Computed values

formula & space group & theory & result \\
\hline
Li2OsBr6 & P-31m & r²SCAN+rVV10 & density of states effective mass for electrons 6.5 m_e; effective density of states in the conduction band at 300 K 4.2e+20 cm^-3; energy offset of the next same-spin conduction band 0.02 eV; effective mass of a hole (m*$_h$) 8.9 m_e; density-of-states mass m$_d$* for holes 11 m_e; N$_v$ at 300 K 8.6e+20 cm^-3 \\
SnZnSr & P6$_3$/mmc, #194 & DFT-r2SCAN & electric field gradient V$_{zz}$ at Sr -0.18 ×10²¹ V/m²; EFG asymmetry parameter η at the Sr site 0.00; magnitude of C$_Q$(Sr) 1.31 MHz; highest Sr NQR frequency 0.218 MHz; electric field gradient V$_{zz}$ at Zn 9.98 ×10²¹ V/m²; EFG asymmetry parameter η at the Zn site 0.00 \\
NpCsF$_6$ & R$\bar{3}$, #148 & r²SCAN+U & average Cs Bader charge 0.96 e; average Np Bader charge 3.04 e; average F Bader charge -0.67 e \\
Sr2Ca2Bi2O & I4/mmm & r²SCAN+rVV10 & electric field gradient V$_{zz}$ at O 1.66 ×10²¹ V/m²; EFG asymmetry parameter η at the O site 0.00; magnitude of C$_Q$(O) 1.03 MHz; highest O NQR frequency 0.308 MHz \\
Ga$_6$V$_5$Ta$_5$ & Pm, #6 & DFT-r2SCAN & DOS at E$_F$ 0.70 per eV per atom \\
Ga$_5$Au$_3$Ca$_2$ & Cmc2$_1$, #36 & DFT-r2SCAN & mean Ca Bader volume 13.3 Å³; mean Au Bader volume 26.3 Å³; mean Ga Bader volume 17.5 Å³ \\
CaLiSb & Pnma, #62 & DFT-r2SCAN & VB1–VB2 splitting 0.11 eV \\
RaSrTe2 & R-3m & r²SCAN+rVV10 & mean Ra Bader volume 33.9 Å³; mean Sr Bader volume 21.3 Å³; mean Te Bader volume 56.0 Å³ \\
GaIn$_3$Y$_4$ & P4/mmm, #123 & DFT-r2SCAN & C11 79.2 GPa; C12 53.8 GPa; C13 58.1 GPa; C33 72.4 GPa; C44 49.0 GPa; C66 50.5 GPa \\
Cs2PbMnCl6 & Fm-3m & r²SCAN+U+rVV10 & volume per atom 30.5 A^3/atom \\
AmRb$_2$O$_4$ & I4/mmm, #139 & DFT-r2SCAN & magnitude of m$_s$(Am) with SOC 2.70 Bohr magnetons \\
TlZnDy & P6$_3$/mmc, #194 & DFT-r2SCAN & wavelength of the reflectance dip 520 nm; reflectance at the dip 45 % \\